DFT results

| Crystal | Symmetry | Method | Result |
|---|---|---|---|
| Ag2S | Cmcm, orthorhombic | DFT (r2SCAN) | number of electrons in occupied 4d states per Ag atom 9.8; occupied Ag 4d band center relative to the valence band maximum -3.54 eV; number of electrons in occupied 3p states per S atom 4.9; occupied S 3p band center relative to the valence band maximum -3.08 eV |
| Rb2CuCoF6 | Cmmm, orthorhombic | r²SCAN+U | number of electrons in occupied 4p states per Rb atom 6.0; occupied Rb 4p band center relative to the valence band maximum -8.63 eV; number of electrons in occupied 3d states per Cu atom 9.1; occupied Cu 3d band center relative to the valence band maximum -2.01 eV; number of electrons in occupied 3d states per Co atom 7.1; occupied Co 3d band center relative to the valence band maximum -2.24 eV |